RbBrCl2 (R-3m), +2% biaxial strain in the (0001) plane, other dimensions held
functional: HSE06
remark: doubtful
hole effective mass (harmonic mean over directions): 2.500 m₀

KAlSTe (I2$_{1}$2$_{1}$2$_{1}$, No. 24), same cell size and shape as AgAlSTe
functional: r2SCAN
hole effective mass (harmonic mean over directions): 1.162 m₀

tetragonal CaTiO$_{3}$ (I4/mcm, No. 140), uniaxial [110] strain of +1.5%, laterally clamped
functional: PBEsol
remark: doubtful
hole effective mass (harmonic mean over directions): 1.988 m₀

TlCu$_{2}$InCl$_{6}$ (R-3, No. 148)
functional: PBEsol
remark: doubtful
hole effective mass (harmonic mean over directions): 4.163 m₀

Cs$_{2}$NiBrCl$_{5}$ (I4mm, No. 107), +2.4% isotropic strain within the (001) plane
functional: r2SCAN
remark: doubtful
hole effective mass (harmonic mean over directions): 1.730 m₀

Ag2BeGeSTe3 (P1, No. 1)
functional: PBEsol
hole effective mass (harmonic mean over directions): 0.180 m₀
optical transition energy (median): 3.019 eV

H$_{4}$Hg$_{2}$N$_{2}$BrCl (Pmm2, No. 25), +2.4% isotropic strain within the (001) plane
functional: LAK
hole effective mass (harmonic mean over directions): 0.931 m₀

Li2ZnGeS4 (Ama2)
functional: BEEF-vdW
hole effective mass (harmonic mean over directions): 0.793 m₀

Zr$_{3}$SiO$_{8}$ (I-42m, No. 121)
functional: vdW-DF2
hole effective mass (harmonic mean over directions): 2.426 m₀

KTaO$_{3}$ (Pm-3m, No. 221), +1% isotropic strain within the (110) plane
functional: PBEsol
remark: doubtful
hole effective mass (harmonic mean over directions): 1.466 m₀

monoclinic KRb5Cu2Br4 (C2/m), lattice fixed to that of KRb5Au2Br4
functional: HSE06
remark: doubtful
hole effective mass (harmonic mean over directions): 1.661 m₀

Se (C2221)
functional: TASK
hole effective mass (harmonic mean over directions): 0.892 m₀
measured: Se (trigonal, P3121): hole mass = 1.4 m_e (density-of-states)